Calculated properties

Calculations on Na₃Eu₃Sb₂Bi (P6̄2m) with PET-OMat-S (machine-learned potential) yield an elastic stiffness coefficient c44 of 25.03 GPa, a polycrystalline Poisson's ratio ν (Hill average) of 0.239, a polycrystalline longitudinal sound velocity of 3.025 km/s, a S-wave velocity of the polycrystalline material of 1.770 km/s and a Debye temperature from elastic constants of 185.3 K.
With GGA-PBEsol, we obtain for SrCuAs (P4/nmm) an elastic stiffness coefficient c44 of 35.05 GPa, a polycrystalline Poisson's ratio ν (Hill average) of 0.249, a polycrystalline longitudinal sound velocity of 4.178 km/s, a S-wave velocity of the polycrystalline material of 2.417 km/s and a Debye temperature from elastic constants of 288.2 K.
Calculations on Ba₂FeNbO₆ (P4/mmm) (initial symmetry P4/mmm) with MACE-MPA-0 (machine-learned potential) yield an elastic stiffness coefficient c44 of 82.06 GPa, a polycrystalline Poisson's ratio ν (Hill average) of 0.264, a polycrystalline longitudinal sound velocity of 6.258 km/s, a S-wave velocity of the polycrystalline material of 3.546 km/s and a Debye temperature from elastic constants of 487.2 K.
With r²SCAN, we obtain for CaMgSb₂ (I4/mmm) an elastic stiffness coefficient c44 of 21.58 GPa, a polycrystalline Poisson's ratio ν (Hill average) of 0.219, a polycrystalline longitudinal sound velocity of 4.085 km/s, a S-wave velocity of the polycrystalline material of 2.450 km/s and a Debye temperature from elastic constants of 266.1 K.
Calculations on tetragonal SrCuO₂ with PET-OMat-S (machine-learned potential) yield an elastic stiffness coefficient c44 of 49.20 GPa, a polycrystalline Poisson's ratio ν (Hill average) of 0.255, a polycrystalline longitudinal sound velocity of 5.898 km/s, a S-wave velocity of the polycrystalline material of 3.384 km/s and a Debye temperature from elastic constants of 469.2 K.
Calculations on Pd3Ni3Ag2AuSn6 (R3) with PET-OMat-S (machine-learned potential) yield an elastic stiffness coefficient c44 of 32.22 GPa, a polycrystalline Poisson's ratio ν (Hill average) of 0.351, a polycrystalline longitudinal sound velocity of 3.965 km/s, a S-wave velocity of the polycrystalline material of 1.901 km/s and a Debye temperature from elastic constants of 240.0 K.
Calculations on LiSmS2 (R-3m) with MACE-MPA-0 (machine-learned potential) yield an elastic stiffness coefficient c44 of 16.65 GPa, a polycrystalline Poisson's ratio ν (Hill average) of 0.270, a polycrystalline longitudinal sound velocity of 4.218 km/s, a S-wave velocity of the polycrystalline material of 2.369 km/s and a Debye temperature from elastic constants of 282.1 K.
With HSE, we obtain for Y₃Co₂Zn (P4/mmm) (remark: doubtful) an elastic stiffness coefficient c44 of 47.00 GPa, a polycrystalline Poisson's ratio ν (Hill average) of 0.219, a polycrystalline longitudinal sound velocity of 4.594 km/s, a S-wave velocity of the polycrystalline material of 2.756 km/s and a Debye temperature from elastic constants of 326.4 K.